Calculated properties

orthorhombic GeSe, Er on Ge's site | r2SCAN+rVV10 | QTAIM charge of the Er atom with the defect in the +1 charge state 1.85 e
alpha-Ga2O3 (space group R-3c), Er on Ga's site | r2SCAN meta-GGA | QTAIM charge of the Er atom with the defect in the 0 charge state 2.17 e